Computed values

We ran a mean-field microkinetic model on optB88-vdW//rev-vdW-DF2 (worse than guessing on published processes) on thermal ALD of CuAl2 on Al/Cu-terminated θ-CuAl2(101) from [CuCl]3, then Al(C2H5)3 (doses: 10 Pa for 2 s then 100 Pa for 10 s, with 5 s purges) (remark: this model missed its lab check; growth may be false or begin too cold, as the functionals may put it too far downhill; growth from the precursor alone may be false; saturation is unsure, as dense layers rebuild the surface; unlimited, CVD-like growth from an endless supply of gas, off the film's composition; the amount may depend on the film's assumed reach; the co-reactant alone keeps depositing its own metal) and found that its net GPC (Al, 300 °C) is 260 atoms/nm², its net GPC (Cu, 300 °C) is 82 atoms/nm², its net GPC (Al, 400 °C) is 7200 atoms/nm² and its net GPC (Cu, 400 °C) is 92 atoms/nm².
When two-step thermal ALD of RuAl by exposure of Al/Ru-terminated RuAl(110) to the [Ru(acac)3] precursor and then the AlH(CH3)2 co-reactant (doses: 10 Pa for 2 s then 100 Pa for 10 s, with 5 s purges, acac: acetylacetonate) is calculated with a mean-field microkinetic model on r2SCAN+rVV10//rev-vdW-DF2 (worse than guessing on published processes) (remark: this model missed its lab check; the precursor already loosens a ligand as it lands; the model has no sink for the precursor's carbon, so any that stays limits growth; the slab's lower magnetic state isn't used; no growth of RuAl, with solid C favoured; that may be false, as this functional puts deposition too far uphill; not yet steady), the net GPC (Al, 300 °C) is 0.41 atoms/nm² and the net GPC (Ru, 300 °C) is 0.00 atoms/nm².
We ran a mean-field microkinetic model on optB88-vdW//rev-vdW-DF2 (worse than guessing on published processes) on thermal ALD of ZrAl3 on Al-terminated D023-ZrAl3(110) from ZrI4, then Al(CH3)3, then H2 (doses: 10 Pa for 2 s then 100 Pa for 10 s then 100 Pa for 10 s, with 5 s purges) (remark: this model missed its lab check; saturation is unsure, as dense layers rebuild the surface; no growth of ZrAl3, with solid C favoured; that may be false, as this functional puts deposition too far uphill; a gap in growth may be false, as a full layer can jam in the model) and found that its net GPC (Al, 300 °C) is 0.00 atoms/nm² and its net GPC (Zr, 300 °C) is 0.00 atoms/nm².
We ran a mean-field microkinetic model on r2SCAN+rVV10//rev-vdW-DF2 (worse than guessing on published processes) on thermal ALD of Ni2Al3 on Al-terminated Ni2Al3(10-11) from NiCp(NO), then Al(CH3)3, then H2 (doses: 10 Pa for 2 s then 100 Pa for 10 s then 100 Pa for 10 s, with 5 s purges) (remark: this model missed its lab check; growth from the precursor alone may be false; the model has no sink for the precursor's carbon, so any that stays limits growth; saturation is unsure, as dense layers rebuild the surface; no growth of Ni2Al3, with solid AlN favoured; that may be false, as this functional puts deposition too far uphill) and found that its net GPC (Al, 100 °C) is 0.00 atoms/nm², its net GPC (Ni, 100 °C) is 0.00 atoms/nm², its net GPC (Al, 200 °C) is 0.00 atoms/nm² and its net GPC (Ni, 200 °C) is 0.00 atoms/nm².
We ran a mean-field microkinetic model on rev-vdW-DF2 (worse than guessing on published processes) on thermal ALD of CuAl on Al/Cu-terminated η2-CuAl(001) (axes b < c < a) from Cu(P(CH3)3)Cp, then Al(CH3)3, then H2 (doses: 10 Pa for 2 s then 100 Pa for 10 s then 100 Pa for 10 s, with 5 s purges) (remark: this model missed its lab check; the precursor already loosens a ligand as it lands; the model has no sink for the precursor's carbon, so any that stays limits growth; saturation is unsure, as dense layers rebuild the surface; no growth of CuAl, with solid C favoured; that may be false, as this functional puts deposition too far uphill) and found that its net GPC (Al, 100 °C) is 0.00 atoms/nm², its net GPC (Cu, 100 °C) is 0.0071 atoms/nm², its net GPC (Al, 200 °C) is 0.00 atoms/nm² and its net GPC (Cu, 200 °C) is 0.13 atoms/nm².
When thermal ALD of NiAl on Al/Ni-terminated NiAl(110) from Ni(iPr-amd)2, then Al(N(CH3)2)3, then H2 (doses: 10 Pa for 2 s then 100 Pa for 10 s then 100 Pa for 10 s, with 5 s purges, iPr-amd: N,N'-diisopropylacetamidinate) is calculated with a mean-field microkinetic model on optB88-vdW//rev-vdW-DF2 (worse than guessing on published processes) (remark: this model missed its lab check; the precursor already loosens a ligand as it lands; the model has no sink for the precursor's carbon, so any that stays limits growth; no growth of NiAl, with solid AlN favoured; that may be false, as this functional puts deposition too far uphill), the net GPC (Al, 100 °C) is 0.0095 atoms/nm², the net GPC (Ni, 100 °C) is 0.011 atoms/nm², the net GPC (Al, 200 °C) is 0.066 atoms/nm² and the net GPC (Ni, 200 °C) is 0.044 atoms/nm².